{"compound": "TaWMoP3", "space_group": "P3m1", "method": "PET-OMAD-S (machine-learned potential)", "remark": "without LO-TO splitting", "ω_max(Γ) [cm⁻¹]": 432}
{"compound": "RuSn2", "space_group": "P42/mnm", "method": "PET-MAD-S 1.6+D3(BJ) (machine-learned potential)", "remark": "without LO-TO splitting", "ω_max(Γ) [cm⁻¹]": 262}